[optB88-vdW] Cd2Hg2ZnS5 (space group Cm), (010) surface, 6.1 Å film: ionization energy = 5.8 eV
[DFT (LDA)] InAl3As4 (space group P3m1, trigonal), (11-20) face, film 6.1 angstroms in thickness: ionization energy = 5.5 eV
[DFT-HSE06] FrZnAs (space group P-6m2), (11-20) surface, 8.5 Å film: ionization energy = 3.5 eV
[DFT-r2SCAN] Li2CdSiS4 (space group I-4, tetragonal), (100) face, film 5.6 angstroms in thickness: ionization energy = 5.8 eV